Simulation summary

nickel titanium oxide NiTi2O5 (space group No. 63)
functional: r2SCAN, with faces that a learned potential relaxed and DFT didn't
nanoparticle formation energy ΔEf at a size of 5 nm, using slab models relaxed only with a machine-learned interatomic potential: -2.665 eV/atom

Ta4AlGe (space group I422), face: (1 1 0)
functional: r2SCAN, with faces that a learned potential relaxed and DFT didn't
nanoparticle formation energy ΔEf at a size of 5 nm, using slab models relaxed only with a machine-learned interatomic potential: 0.042 eV/atom